Crystal	Symmetry	Case	Theory	Remark	Result
Si-site vacancy at the Si/W-terminated (110) facet of WSi2 (C11b)	-	unreconstructed surface	PBEsol + transition-state theory with r2SCAN vibrations	the same calculation in r2SCAN missed its lab check on pure metals' adatoms; this ideal face wouldn't be stable in equilibrium	lg D_defect (D in cm²/s, 300 °C, ⊥ [-110]) -8.0
tetragonal molybdenum disilicide	I4/mmm, tetragonal	silicon self-interstitial	RPBE + transition-state theory with r2SCAN vibrations	the same calculation in r2SCAN missed its lab check on diffusion in compounds; a lower path may exist	log10 of the defect diffusion coefficient along the c axis in cm²/s at 300 °C -21.9